| Compound | Symmetry | Functional | Calculated band gap [eV] |
|---|---|---|---|
| La5Al | Cmmm | DFT-PBEsol | 0.0 |